Relaxed structures from a DFT study of randomly placed Si atoms on Y sites in YSi (Cmcm); 6.2 per 100 lattice sites, or 12% of the Y sites

They can include metastable forms, forms that only their symmetry keeps from distorting, and reference structures, such as a clean host or a free molecule. Many lattices were held, and may come from another functional. Learned potentials proposed many of the starting structures, and made any amorphous part.

A periodic cell (108 Si and 84 Y atoms), relaxed in PBEsol with the lattice free:
192
Lattice="-14.8003 5.2206 -0.0508 -4.2164 -10.2966 -11.2351 -4.224 -10.5383 11.4613" pbc="T T T"
Si -16.874 -5.903 -10.399
Y -8.426 -8.966 -10.171
Y -10.628 -6.581 -8.458
Si -12.689 -4.45 -8.452
Si -7.77 -11.614 -8.394
Si -10.666 -9.574 -8.435
Si -6.21 -9.487 -8.36
Y -18.961 -6.573 -8.446
Y -14.835 -6.606 -8.441
Y -6.337 -6.601 -8.386
Si -16.883 -4.341 -8.412
Si -14.805 -9.519 -8.346
Y -8.462 -9.007 -6.597
Y -6.398 -14.03 -6.502
Si -10.593 -11.123 -6.547
Si -14.855 -11.009 -6.474
Y -12.694 -8.861 -6.505
Si -8.478 -5.963 -6.527
Si -16.897 -5.931 -6.521
Si -12.729 -5.899 -6.486
Si -4.216 -5.907 -6.479
Y -14.751 -3.638 -6.494
Si -6.236 -11.097 -6.447
Y -16.945 -8.91 -6.437
Y -4.178 -8.86 -6.425
Y -10.661 -3.636 -6.441
Si -12.785 -1.649 -5.659
Y -12.725 -11.91 -4.709
Y -8.459 -11.826 -4.62
Si -10.584 -9.598 -4.633
Si -19.107 -9.546 -4.591
Si -14.796 -9.48 -4.609
Si -6.34 -9.544 -4.567
Y -19.035 -6.61 -4.619
Y -10.571 -6.632 -4.629
Y -6.382 -6.624 -4.621
Si -16.922 -4.356 -4.58
Si -8.463 -4.364 -4.631
Si -4.237 -4.315 -4.59
Y -16.88 -1.37 -4.557
Si -8.444 -14.764 -4.535
Y -14.84 -6.494 -4.504
Si -12.741 -4.375 -4.505
Si -16.982 -12.387 -3.963
Si -11.511 -1.198 -3.744
Si -14.712 -0.599 -2.851
Si -14.902 -11.147 -2.848
Si -4.279 -5.941 -2.765
Y -12.634 1.554 -2.793
Y -14.779 -14.094 -2.665
Si -18.97 -11.198 -2.748
Si -10.606 -11.195 -2.745
Si -6.368 -11.133 -2.704
Y -16.963 -8.927 -2.727
Y -12.68 -8.925 -2.734
Y -8.474 -8.926 -2.697
Si -17.042 -5.959 -2.665
Si -12.625 -6.012 -2.719
Si -8.469 -5.978 -2.747
Y -6.448 -3.611 -2.694
Si -8.441 -16.361 -2.605
Y -18.986 -14.178 -2.576
Y -10.543 -14.12 -2.578
Y -6.361 -14.096 -2.564
Y -4.242 -8.878 -2.596
Y -10.473 -3.707 -2.649
Si -15.716 -3.828 -2.288
Si -2.074 -3.82 -1.639
Y -12.753 -1.531 -1.008
Si -9.456 -1.451 -1.006
Si -10.695 0.663 -0.973
Y -14.906 3.71 -1.045
Y -12.752 -11.882 -0.863
Si -14.809 -9.583 -0.88
Y -14.812 -6.588 -0.91
Si -12.674 -4.479 -0.857
Si -4.33 -4.359 -0.854
Y -4.133 -1.468 -0.932
Y -16.893 -1.434 -0.946
Si -6.29 0.853 -0.894
Si -21.159 -14.811 -0.778
Y -16.878 -11.913 -0.846
Y -8.47 -11.881 -0.794
Y -21.121 -11.843 -0.776
Si -19.068 -9.664 -0.77
Si -10.597 -9.647 -0.828
Si -6.357 -9.556 -0.803
Y -19.114 -6.662 -0.779
Y -10.567 -6.696 -0.841
Y -6.326 -6.616 -0.837
Si -8.405 -4.535 -0.79
Si -14.725 0.786 -0.845
Y -10.569 -17.067 -0.692
Y -14.746 -17.03 -0.691
Si -12.722 -14.82 -0.696
Si -8.408 -14.832 -0.658
Si -16.799 -14.836 -0.639
Si -17.325 -4.307 -0.425
Si -10.595 3.138 -0.342
Si -14.771 -13.679 0.431
Si -4.378 -8.215 0.657
Si -6.442 -13.458 0.792
Si -6.371 -0.81 0.89
Si -1.986 -0.727 0.947
Y -8.549 1.316 0.872
Si -14.797 -11.122 1.012
Si -8.475 -6.113 1.035
Si -4.188 -5.827 0.978
Y -14.798 -3.781 1.009
Y -10.568 -3.722 0.982
Si -14.804 -0.828 0.991
Si -10.727 -0.808 1.027
Y -12.674 1.461 0.986
Si -17.019 -16.55 1.068
Y -19.046 -14.242 1.105
Si -18.98 -11.269 1.083
Si -10.622 -11.247 1.074
Si -6.373 -11.067 1.056
Y -16.891 -8.989 1.056
Y -12.695 -8.966 1.065
Y -8.532 -8.996 1.09
Si -16.889 -6.108 1.094
Si -12.684 -6.022 1.054
Y -2.137 -3.657 1.141
Y -8.392 -19.362 1.176
Si -12.673 -16.472 1.196
Si -8.446 -16.458 1.176
Y -10.589 -14.189 1.193
Si -8.183 -4.471 2.733
Y -6.239 -6.762 2.797
Y -16.963 -1.573 2.798
Y -8.539 -1.579 2.842
Y -16.819 -12.028 2.889
Y -12.781 -11.99 2.946
Y -8.441 -11.981 2.907
Si -19.028 -9.717 2.932
Y -19.093 -6.745 2.865
Si -16.903 -4.539 2.93
Si -12.692 -4.469 2.939
Y -12.71 -1.536 2.928
Si -14.83 0.746 2.882
Si -8.437 -14.939 3.048
Y -21.109 -11.897 2.986
Si -10.617 -9.661 2.964
Si -6.349 -9.693 2.978
Si -14.809 -9.649 2.963
Y -14.787 -6.726 2.964
Y -10.553 -6.571 3.018
Si -4.267 -4.557 2.956
Si -12.756 -14.931 3.069
Si -9.74 -3.987 4.689
Si -6.382 -11.251 4.817
Si -14.822 -11.211 4.848
Y -8.483 -8.986 4.8
Y -4.218 -9.027 4.808
Si -16.913 -6.062 4.818
Si -8.301 -6.097 4.762
Si -4.202 -6.097 4.812
Si -12.741 -6.032 4.824
Y -6.308 -3.786 4.768
Si -14.849 -0.781 4.77
Y -10.565 -14.206 4.92
Y -6.333 -14.22 4.892
Si -10.619 -11.25 4.858
Si -19.002 -11.227 4.88
Y -16.929 -9.047 4.885
Y -12.701 -8.989 4.856
Y -14.795 -3.736 4.861
Y -10.531 -6.614 6.636
Si -6.356 -9.659 6.693
Y -19.033 -6.673 6.681
Y -14.815 -6.745 6.743
Y -6.303 -6.739 6.712
Si -16.92 -4.475 6.704
Si -12.666 -4.548 6.743
Si -8.325 -4.53 6.728
Y -16.954 -1.529 6.667
Y -12.718 -11.91 6.834
Y -8.495 -11.9 6.758
Si -14.741 -9.686 6.833
Si -19.079 -9.578 6.799
Si -10.587 -9.632 6.767
Si -6.343 -13.577 7.708
Si -6.356 -11.162 8.589
Y -8.445 -8.992 8.648
Y -4.247 -9 8.628
Si -8.441 -6.094 8.62
Si -16.935 -6.035 8.596
Si -12.672 -6.048 8.644
Si -10.557 -11.19 8.679
Y -12.708 -9.02 8.789
Si -6.333 -9.683 10.548

A periodic cell (108 Si and 84 Y atoms), relaxed in PBEsol with the lattice free:
192
Lattice="0.0047 -0.049 15.0988 -14.7721 5.2567 -0.0215 -6.2847 -15.6389 0.0488" pbc="T T T"
Si -10.637 -2.971 0.602
Si -12.363 -5.989 0.672
Y -2.143 -3.833 0.781
Si -14.748 -0.67 0.83
Y -4.221 -8.942 0.91
Si -4.305 -6.05 0.948
Si -16.921 -5.965 0.939
Si -8.419 -6.016 0.891
Y -6.23 -3.717 0.863
Si -6.39 -0.785 0.868
Si -2.052 -0.773 0.853
Si -10.557 -0.574 0.872
Y -8.459 1.528 0.931
Y -12.622 1.573 0.903
Si -12.624 4.487 0.928
Y -6.244 -14.155 0.987
Si -10.592 -13.36 0.973
Si -14.688 -11.171 0.974
Si -6.317 -11.219 0.997
Si -10.557 -10.98 0.992
Y -8.417 -8.93 0.978
Y -16.792 -8.892 1.051
Y -12.651 -8.841 1.055
Si -14.655 -5.646 1.96
Y -4.196 -1.453 2.614
Si -12.486 -4.49 2.666
Y -16.817 -1.48 2.673
Y -12.613 -1.515 2.656
Y -8.514 -1.543 2.692
Si -6.29 0.719 2.725
Y -8.503 -11.931 2.84
Y -18.976 -6.656 2.847
Y -10.497 -6.665 2.792
Y -6.333 -6.714 2.802
Si -8.438 -4.476 2.777
Si -16.854 -4.431 2.791
Si -4.185 -4.443 2.803
Si -2.152 0.714 2.762
Si -14.75 0.812 2.753
Y -14.782 3.759 2.771
Y -16.799 -11.869 2.918
Y -12.569 -11.93 2.902
Si -14.701 -9.739 2.928
Si -6.308 -9.662 2.855
Si -18.945 -9.609 2.884
Si -10.526 0.826 2.85
Si -10.526 -9.603 2.96
Si -14.678 -7.319 3.6
Y -14.678 -3.869 4.516
Si -6.332 -0.87 4.619
Si -14.727 -0.818 4.606
Y -4.25 1.441 4.643
Y -6.343 -14.2 4.747
Si -6.327 -11.247 4.744
Y -4.185 -8.976 4.725
Si -16.827 -6.008 4.704
Si -12.643 -6.038 4.667
Si -8.424 -5.998 4.706
Si -4.153 -6.036 4.671
Y -6.311 -3.774 4.66
Y -2.094 -3.781 4.686
Y -10.52 -3.745 4.681
Si -10.522 -0.794 4.686
Si -2.151 -0.823 4.69
Y -12.648 1.471 4.693
Y -8.357 1.453 4.689
Si -12.679 4.426 4.712
Si -10.559 -11.231 4.845
Y -12.626 -9.011 4.849
Y -8.375 -8.954 4.764
Y -16.828 -8.944 4.768
Si -14.646 -11.243 4.874
Si -12.559 -12.527 6.208
Y -16.816 -1.476 6.539
Si -6.288 0.674 6.532
Si -14.76 0.796 6.547
Si -18.989 -9.613 6.637
Si -6.271 -9.64 6.63
Y -18.953 -6.651 6.596
Y -14.739 -6.695 6.605
Y -10.557 -6.709 6.585
Y -6.29 -6.631 6.622
Si -8.396 -4.452 6.584
Si -4.209 -4.509 6.571
Si -16.829 -4.413 6.59
Si -12.64 -4.438 6.569
Y -4.273 -1.553 6.622
Y -12.637 -1.462 6.566
Y -8.384 -1.511 6.641
Si -10.485 0.815 6.59
Y -14.806 3.763 6.594
Si -8.473 -14.868 6.654
Y -16.863 -11.875 6.676
Y -8.397 -11.907 6.691
Si -14.761 -9.626 6.708
Si -10.438 -9.623 6.682
Si -8.475 -5.98 8.437
Y -8.261 1.637 8.444
Y -6.329 -14.18 8.546
Y -8.328 -8.895 8.537
Si -16.854 -5.974 8.507
Si -12.637 -6.019 8.508
Si -4.143 -6.045 8.454
Y -2.082 -3.757 8.464
Y -14.74 -3.722 8.472
Y -10.563 -3.721 8.465
Si -14.741 -0.758 8.459
Si -10.509 -0.761 8.464
Si -2.187 -0.785 8.509
Si -6.305 -0.742 8.521
Y -12.656 1.499 8.456
Si -12.689 4.458 8.494
Y -10.615 -14.016 8.582
Si -6.291 -11.211 8.562
Si -14.74 -11.096 8.558
Si -10.429 -11.079 8.603
Y -12.571 -9.097 8.571
Y -4.19 -8.965 8.55
Y -16.905 -8.903 8.557
Si -6.368 -3.246 9.068
Y -6.354 -6.61 10.282
Si -8.389 -4.371 10.311
Si -4.295 -4.403 10.262
Si -10.48 0.841 10.307
Si -14.774 0.854 10.349
Y -16.818 -11.855 10.386
Si -19.01 -9.634 10.444
Si -14.739 -9.576 10.42
Y -14.718 -6.655 10.429
Y -10.517 -6.674 10.391
Si -16.848 -4.392 10.407
Si -12.656 -4.401 10.398
Y -4.285 -1.499 10.429
Y -16.839 -1.443 10.367
Y -12.644 -1.435 10.363
Y -8.393 -1.443 10.364
Y -14.833 3.858 10.444
Si -8.45 -14.899 10.459
Y -8.344 -11.901 10.497
Si -10.34 -9.576 10.534
Si -6.317 -9.592 10.481
Y -19.003 -6.691 10.461
Si -6.31 0.736 10.452
Si -12.571 -12.421 11.075
Si -8.314 -8.414 11.587
Si -4.288 -6.031 12.13
Si -10.613 -11.27 12.217
Si -14.74 -0.684 12.248
Si -10.522 -0.735 12.198
Y -12.612 1.531 12.192
Si -12.599 4.438 12.234
Si -14.618 -11.178 12.261
Si -6.309 -11.23 12.342
Y -16.808 -8.921 12.291
Y -12.587 -8.913 12.328
Si -16.848 -5.982 12.275
Si -12.602 -5.891 12.334
Si -8.497 -5.88 12.257
Y -10.537 -3.754 12.35
Y -2.173 -3.846 12.319
Y -6.318 -3.73 12.286
Y -14.791 -3.645 12.34
Si -2.263 -0.857 12.334
Y -8.381 1.523 12.265
Y -4.13 -8.955 12.359
Si -6.321 -0.784 12.379
Y -4.27 1.418 12.409
Si -6.178 -13.821 13.033
Y -6.404 -6.837 14.033
Si -8.242 -14.852 14.106
Y -16.765 -11.846 14.147
Si -10.465 -9.614 14.145
Si -2.77 -6.752 14.091
Si -4.298 -4.64 14.094
Si -4.13 -2.255 14.143
Y -12.599 -1.421 14.121
Si -14.695 0.872 14.095
Si -10.523 0.87 14.077
Y -14.708 3.817 14.064
Y -12.586 -11.919 14.216
Y -8.476 -11.935 14.198
Si -6.348 -9.744 14.2
Si -18.911 -9.618 14.186
Si -14.7 -9.567 14.214
Y -18.96 -6.704 14.167
Y -14.748 -6.57 14.232
Si -16.828 -4.487 14.201
Si -8.46 -4.415 14.238
Si -12.729 -4.318 14.213
Y -8.546 -1.504 14.159
Si -6.36 0.74 14.223
Si -10.346 -7.155 14.747

A periodic cell (108 Si and 84 Y atoms), relaxed in PBEsol with the lattice free:
192
Lattice="0.02 10.3157 -11.2975 -0.0511 -10.4934 -11.4617 -16.8413 -0.0578 -0.0236" pbc="T T T"
Si -10.479 -0.848 -21.873
Si -2.171 -1.015 -21.825
Si -6.344 -0.826 -21.791
Y -12.533 -1.74 -20.053
Y -16.846 -1.684 -20.003
Si -14.739 0.567 -20.008
Si -2.134 0.621 -19.958
Y -8.452 -1.624 -19.947
Y -4.268 -1.601 -19.937
Si -10.508 0.607 -19.912
Si -6.318 0.676 -19.898
Y -14.731 -3.945 -18.129
Y -6.364 -3.895 -18.075
Y -2.171 -3.9 -18.101
Si -14.717 -0.987 -18.105
Y -12.645 1.279 -18.078
Y -10.539 -3.904 -18.032
Si -2.152 -0.97 -18.024
Si -10.513 -0.948 -18.012
Si -6.351 -0.897 -17.974
Y -8.434 1.34 -17.996
Y -4.232 1.318 -17.987
Y -0.022 1.297 -18.04
Si -16.861 -4.628 -16.215
Si -12.67 -4.594 -16.192
Si -4.238 -4.615 -16.186
Y -16.847 -1.672 -16.187
Y -12.655 -1.625 -16.168
Si -14.744 0.643 -16.175
Si -8.413 -4.525 -16.099
Y -4.292 -1.67 -16.06
Si -10.545 0.637 -16.146
Si -2.131 0.621 -16.128
Si -6.346 0.719 -16.114
Y -10.554 3.598 -16.117
Y -2.173 3.573 -16.1
Si -12.634 5.771 -16.136
Si -8.465 5.836 -16.093
Si -0.104 5.793 -16.126
Y -8.38 -1.632 -16.039
Y -14.732 3.684 -15.99
Y -6.417 3.69 -16.007
Si -4.298 5.818 -16.045
Si -12.674 -6.112 -14.286
Si -8.48 -6.035 -14.262
Y -14.771 -3.905 -14.298
Y -10.609 -3.844 -14.287
Si -14.757 -0.929 -14.275
Si -10.558 -0.908 -14.25
Y -12.645 1.365 -14.252
Y -10.699 6.833 -14.341
Si -4.156 -6.119 -14.22
Si -0.059 -6.144 -14.241
Y -2.096 -3.931 -14.241
Si -2.123 -0.936 -14.235
Si -6.338 -0.785 -14.185
Y -0.024 1.336 -14.243
Y -8.475 1.386 -14.181
Y -4.225 1.357 -14.202
Si -0.128 4.22 -14.193
Si -4.283 4.259 -14.16
Si -15.451 6.32 -14.181
Y -2.144 6.494 -14.18
Si -12.521 4.311 -14.09
Si -8.62 4.298 -14.143
Si -6.39 -3.237 -13.665
Si -2.134 -7.2 -13.103
Si -10.577 3.132 -13.012
Si -4.357 -4.444 -12.474
Si -10.367 -9.624 -12.405
Y -14.727 -6.849 -12.409
Y -10.563 -6.775 -12.425
Y -6.378 -6.651 -12.43
Si -16.835 -4.575 -12.391
Si -12.661 -4.546 -12.382
Si -8.42 -4.416 -12.437
Y -16.852 -1.635 -12.361
Y -12.687 -1.585 -12.382
Si -10.559 0.634 -12.353
Si -14.76 0.683 -12.367
Y -14.769 3.725 -12.395
Si -8.572 5.943 -12.446
Si -13.188 8.328 -12.392
Y -4.238 -1.554 -12.341
Si -2.113 0.657 -12.309
Si -6.275 0.762 -12.296
Y -2.155 3.59 -12.258
Si -4.264 5.794 -12.302
Y -16.81 8.689 -12.322
Y -8.348 8.838 -12.253
Y -4.35 8.766 -12.263
Y -8.414 -1.414 -12.246
Y -6.511 3.707 -12.16
Si -0.13 5.836 -12.248
Si -12.412 5.891 -12.225
Si -6.407 6.68 -11.843
Y -12.622 -9.173 -10.657
Y -0.077 -9.007 -10.618
Y -4.206 -8.933 -10.59
Y -8.417 -8.942 -10.496
Si -12.66 -6.152 -10.518
Si -0.054 -6.05 -10.493
Si -8.46 -6.011 -10.518
Si -4.265 -5.983 -10.503
Y -14.765 -3.873 -10.492
Y -2.163 -3.893 -10.536
Y -10.549 -3.805 -10.522
Y -6.376 -3.748 -10.508
Si -14.757 -0.901 -10.468
Si -10.644 -0.885 -10.464
Y -12.657 1.394 -10.492
Si -9.08 4.706 -10.497
Y -14.719 6.534 -10.5
Si -14.655 9.458 -10.463
Si -2.114 -0.922 -10.411
Si -6.229 -0.843 -10.397
Y -16.844 1.298 -10.44
Y -4.212 1.38 -10.373
Si -16.829 4.227 -10.402
Si -12.583 4.3 -10.449
Si -4.268 4.276 -10.35
Y -2.137 6.547 -10.392
Si -7.784 1.259 -10.301
Si -10.431 6.61 -9.612
Si -6.289 7.207 -9.603
Y -14.777 -6.815 -8.64
Y -10.556 -6.754 -8.623
Y -6.352 -6.713 -8.617
Y -2.166 -6.737 -8.589
Si -16.866 -4.566 -8.595
Si -12.671 -4.563 -8.634
Si -4.286 -4.475 -8.577
Si -8.462 -4.449 -8.63
Y -12.682 -1.625 -8.559
Y -8.452 -1.369 -8.604
Si -10.602 0.599 -8.596
Y -16.822 -1.626 -8.529
Y -4.236 -1.55 -8.473
Si -14.72 0.652 -8.549
Si -2.082 0.681 -8.514
Y -14.698 3.589 -8.548
Y -6.546 3.584 -8.532
Y -2.074 3.63 -8.504
Si -16.815 5.849 -8.542
Si -12.567 5.801 -8.535
Si -4.285 5.911 -8.545
Si -8.34 5.951 -8.511
Si -6.275 0.665 -8.432
Y -10.475 3.502 -8.431
Y -10.588 -3.822 -6.754
Si -12.665 -6.096 -6.731
Si -4.291 -6.059 -6.672
Si -0.036 -6.105 -6.703
Si -8.479 -6.009 -6.72
Y -14.743 -3.852 -6.665
Y -6.395 -3.781 -6.675
Y -2.168 -3.816 -6.663
Si -10.591 -0.92 -6.69
Si -14.691 -0.945 -6.581
Si -2.108 -0.889 -6.609
Y -16.804 1.307 -6.611
Y -12.646 1.273 -6.584
Y -4.153 1.435 -6.639
Si -16.799 4.282 -6.632
Si -12.608 4.267 -6.604
Si -4.225 4.343 -6.644
Si -6.427 -0.866 -6.538
Si -8.462 4.472 -6.525
Si -8.201 2.071 -6.146
Si -8.5 -2.08 -5.608
Si -12.591 -1.92 -5.385
Si -10.086 0.848 -5.16
Si -2.108 0.671 -4.75
Si -6.289 0.822 -4.79
Y -16.846 -1.681 -4.686
Y -4.267 -1.545 -4.731
Si -14.69 0.634 -4.677
Y -14.719 3.578 -4.679
Y -10.527 3.647 -4.679
Y -2.07 3.667 -4.725
Y -6.273 3.776 -4.664
Si -9.25 -1.024 -3.67
Y -12.184 0.221 -3.019
Si -6.43 -0.697 -2.927
Y -4.177 1.468 -2.873
Y -8.349 1.562 -2.907
Si -14.758 -0.968 -2.842
Si -2.173 -0.892 -2.85
Y -0.073 1.416 -2.83
Si -14.686 0.72 -1.069
Si -2.143 0.652 -0.976
Si -6.3 0.84 -1.005
